Computed values

hydroxylated (0001) surface of α-Al<sub>2</sub>O<sub>3</sub> with a bridging OH coverage of 15.3 per nm², ordered monolayer of the aminosilane C6H17NSi (O-H* + R-SiMe2(NMe2) → O-SiMe2R* + HNMe2, R = ethyl), Γ = 2.04 molecules nm⁻², 2/cell by BEEF-vdW on rev-vdW-DF2 geometries (remark: not checked against measurements) => reaction energy per molecule relative to the uncoated surface and gas-phase molecules (negative = favorable) -0.34 eV
bare (111)-oriented copper surface, ordered monolayer of the phosphonic acid C6H6F9O3P (R-PO(OH)2 → RPO3H* + ½ H2, R = 1H,1H,2H,2H-perfluorohexyl), Γ = 2.6 molecules nm⁻², 1/cell by r²SCAN+rVV10 on rev-vdW-DF2 geometries (remark: not checked against measurements) => reaction energy per molecule relative to the uncoated surface and gas-phase molecules (negative = favorable) -1.72 eV, work function of the bare surface 4.97 eV
bare (110)-oriented tungsten surface, ordered monolayer of the phosphonic acid C6H7O3P (R-PO(OH)2 → RPO3H* + ½ H2, R = phenyl), Γ = 4.04 molecules nm⁻², 2/cell by rev-vdW-DF2 (remark: not checked against measurements) => reaction energy per molecule relative to the uncoated surface and gas-phase molecules (negative = favorable) -3.04 eV, SAM formation energy per area vs the unfunctionalized surface and gas-phase precursor (favorable when negative) -12.3 eV/nm², work function of the bare surface 5.07 eV
TiO<sub>2</sub> (anatase, (101) surface, no adsorbates), ordered monolayer of the carboxylic acid C13H26O2 (R-COOH → RCOO* + H*, R = dodecyl, H* on a surface anion), Γ = 3.45 molecules nm⁻², 2/cell by BEEF-vdW on rev-vdW-DF2 geometries (remark: not checked against measurements) => reaction energy per molecule relative to the uncoated surface and gas-phase molecules (negative = favorable) -1.66 eV
bare Cu2O(111), ordered monolayer of the phosphonic acid C11H25O3P (R-PO(OH)2 → RPO3H* + H*, R = undecyl, H* on a surface anion), 4.84 molecules per nm², 3 per cell by optB88-vdW on rev-vdW-DF2 geometries (remark: not checked against measurements; a non-stoichiometric surface may be more stable; not every molecule is bonded to the surface; protons moved, so the layer isn't quite the equation's product; includes a rearrangement of the surface) => reaction energy per molecule relative to the uncoated surface and gas-phase molecules (negative = favorable) -3.27 eV
bare (110)-oriented molybdenum surface, ordered monolayer of the sulfonic acid C8H18O3S (R-SO3H → RSO3* + ½ H2, R = octyl), Γ = 4.09 molecules nm⁻², 2/cell by optB88-vdW on rev-vdW-DF2 geometries (remark: not checked against measurements) => reaction energy per molecule relative to the uncoated surface and gas-phase molecules (negative = favorable) -3.44 eV
pristine TiN(100), ordered monolayer of the carboxylic acid C3H6O2 (R-COOH → RCOO* + ½ H2, R = ethyl), Γ = 3.74 molecules nm⁻², 1/cell by r²SCAN+rVV10 on rev-vdW-DF2 geometries (remark: not checked against measurements) => reaction energy per molecule relative to the uncoated surface and gas-phase molecules (negative = favorable) -2.62 eV, work function of the bare surface 2.80 eV
(-111) face of bare monoclinic HfO<sub>2</sub>, ordered monolayer of the alcohol C12H26O (R-OH → RO* + H*, R = dodecyl, H* on a surface anion), Γ = 2.29 molecules nm⁻², 1/cell by optB88-vdW on rev-vdW-DF2 geometries (remark: not checked against measurements) => reaction energy per molecule relative to the uncoated surface and gas-phase molecules (negative = favorable) -2.91 eV